First-principles data

neutral Si–O bond hydrolysis in Si(OH)3–OSiH3 (SiO2 cluster model) in water, microsolvated by 2 additional waters, in pure water, associative channel, not the lowest located by ωB97M-V/SMD//B3LYP-D4 (remark: this method missed its lab check) → maximum Gibbs energy rise from the reactants or any minimum to a later transition state at 25 °C 97.1 kJ/mol
amorphous InGaZnO_x (In/Ga/Zn molar ratio 2/2/1), H atom (of a hydroxyl; nearest O at 0.984 and 1.87 Å; its O has Ga at 1.94 Å (which has 4 O), In at 2.23 Å (6 O), In at 2.36 Å (6 O)) at interstitial H (charge -1; as a hydroxyl; nearest metals Ga at 2.6 Å, In at 2.6 Å, Ga at 2.6 Å, In at 2.7 Å and Ga at 3.1 Å) by LAK on r2SCAN geometries (remark: such values missed their lab check, which had only other elements; a learned potential made the glass; it may ionize in a larger cell; metals trap two of the electrons, and in HSE06 such forms are almost never as stable as charge +1) → ²H QCC (C_Q) 0.239 MHz, η_Q 0.06
monoclinic hafnium oxide, Be-on-Hf substitution, q = -2, Be relaxed off-site to a vacancy–interstitial-like geometry, no electron–phonon scattering, isotropic average by HSE06 (partly with r2SCAN force constants) + T-matrix and Boltzmann transport (remark: the same calculation in r2SCAN missed its lab check on dopants that give free carriers; the defect's scattering is probably a little low; the host's anharmonic force constants fit less well than usual) → κ_L at 300 K with 1 × 10¹⁷ defects/cm³ 13.1 W m⁻¹ K⁻¹, lattice thermal conductivity at 300 K for a defect concentration of 1 × 10¹⁸ cm⁻³ 13.0 W m⁻¹ K⁻¹, κ_L at 300 K with 1 × 10¹⁹ defects/cm³ 12.6 W m⁻¹ K⁻¹, lattice thermal conductivity κ_L (300 K, 1e20 defects/cm³) 9.91 W m⁻¹ K⁻¹, lattice part of the thermal conductivity at 300 K with 1 × 10²¹ defects per cm³ 4.74 W m⁻¹ K⁻¹
amorphous InGaZnO_x (In/Ga/Zn molar ratio 1/2/1), Ga atom (neighbours O at 1.89, 1.90, 1.91, 1.96 and 2.03 Å; nearest metal Zn at 2.87 Å), sample 2, generated by quenching, no defect introduced by r2SCAN ΔSCF (remark: not checked against measurements; a learned potential made the glass) → Ga 2p core-level shift (CLS) from the mean Ga binding energy in the pristine film -0.07 eV
a Si dangling bond (backed by two Si and one O) near the interface of La-doped HfO2/SiO2 on Si(001), 0.4 Å into the Si from interface 4, the lower (001) face of Si against SiO2 by r2SCAN (remark: one site in one model; the same calculation in HSE06 failed its lab check) → effective correlation energy U for defect charge q = 0 0.90 eV
cubic indium oxide, vacancy–S complex (V(O)–S(O)), at the global minimum of its migration energy profile by r2SCAN (remark: a rival form or path lies close; not checked against measurements) → trace of the relaxation volume tensor for q = +2, E_F at the VBM 11.7 Å^3, relaxation volume at charge +2, Fermi level at the bottom of the conduction band 22.5 Å^3
amorphous SiO2 with 4.1 OH/nm², reaction Ru(tmm)(CO)3 → Ru(tmm)(CO)2* + CO (Ru(tmm)(CO)3 = tricarbonyl(trimethylenemethane)ruthenium) at a full inhibitor layer of acetic acid (bound by AcOH + OH* → C2H3O2* + H2O; 3.4 per nm²), 1.45 nm² supercell by HSE06-D3(BJ)//r2SCAN+rVV10 (remark: not checked against measurements; from a constrained structure, not a true saddle; one patch of a glass that a learned potential made; the constraint may raise the top; the slab has a lower form) → transition-state energy referenced to the reactants at infinite separation 1.47 eV, E_TS − E_IS, with the adsorbed state as initial state (IS) 2.11 eV, TS energy on the inhibited surface relative to that on the uninhibited surface, each at its best site 0.52 eV
Si2H6* + Cl* → SiH3SiH2* + HCl* on Cu(111) by optB88-vdW//rev-vdW-DF2 (remark: not checked against measurements; an adsorbate has partly split) → reaction energy E_rxn, non-interacting separate adsorbates 1.02 eV
InGaZnO4 in P2/m, N on O's site next to a vacancy of O, with its cations ordered, on the O site with 2 Ga + 2 Zn neighbours at a mean 1.99 Å and the O site with 2 Ga + 2 Zn neighbours at a mean 2.03 Å, net spin 1 μB at charge 0 and 0 μB at charge -1 by HSE06 (remark: one charge is never the lowest (negative U); such energies were too low in their lab check) → vertical excitation energy from the defect level to the CBM, initial charge state -1 1.33 eV, vertical emission energy for recombination of a valence band hole with the defect in charge state -1 1.69 eV
(11-24) twin boundary of WC (WC structure) by RPBE (remark: not checked against measurements; a lower structure may exist) → specific grain boundary energy 3.445 J/m2
clean Si(001)-(2×1), reaction C2H4(g) → C2H4* (addition to dangling bonds; one C atom bonds to each site) at the two atoms of one dimer (bare Ge and bare Ge), 2.36 nm² surface cell by transition-state theory on RPBE//r2SCAN+rVV10 (remark: r2SCAN+rVV10 missed its lab check on barriers) → log10 r (r in s⁻¹ per free site), from the gas phase at 1 Torr and 400 °C 0.2, log10 r (r in s⁻¹ per free site), from the gas phase at 1 Torr and 600 °C 0.6, log10 r (r in s⁻¹ per free site), from the gas phase at 1 Torr and 800 °C 0.9, log10 r (r in s⁻¹ per free site), from the gas phase at 1 Torr and 1000 °C 1.1
amorphous TiO2 with 4.1 OH/nm², reaction O-H* + HfCl4 → O-HfCl3* + HCl at a full inhibitor layer of aniline (bound by aniline + OH* → C6H6N* + H2O; 2.7 per nm²), less one molecule per cell,, 1.46 nm² supercell by r2SCAN+rVV10 (remark: not checked against measurements; one patch of a glass that a learned potential made) → transition-state energy referenced to the reactants at infinite separation -1.50 eV, E_TS − E_IS, with the adsorbed state as initial state (IS) 0.88 eV, TS energy on the inhibited surface relative to that on the uninhibited surface, each at its best site -0.03 eV, reaction energy to the adsorbed products, relative to the separated reactants -1.50 eV, ΔE_r for non-interacting reactants going to non-interacting products -1.15 eV